DFT results

KReO4 (I41/amd) by r2SCAN -> total magnetic moment per atom 0.0 Bohr magnetons per atom
Li5Ti3Ge2B5O20 (C2) by r2SCAN -> total magnetic moment per atom 0.0 Bohr magnetons per atom
PbSb2S4 (R-3m) by r2SCAN -> total magnetic moment per atom 0.0 Bohr magnetons per atom
Rb2SiAs2F12 (R-3) by r2SCAN -> total magnetic moment per atom 0.0 Bohr magnetons per atom